## (101)-oriented alpha-cristobalite SiO2 with 4.9 Q3 Si-OH surface sites per nm², band of the O-H stretch of weakly hydrogen-bonded OH bonded to Si (2 modes per cell) at the reacting site before the step O-H* + SiPh(OMe)3 → O-SiPh(OMe)2* + MeOH, 1.6 nm² cell
DFT-PBEsol results
remark: not checked against measurements; rough, from few k-points
IIR per cell (in-plane, x + y): 1100 km/mol

## Si(100)-(2×1)-H phase with all dimers doubly occupied as H–Si–Si–H, band of the bend of SiH bonded to three Si (2 modes per cell) at the reacting site after the step Si-H* + HfBr4 → Si-HfBr3* + HBr, 1.2 nm² cell
DFT-PBEsol results
remark: not checked against measurements; the product may have lower forms
infrared intensity I⊥ (per cell, field perpendicular to the surface plane): 0.3 km/mol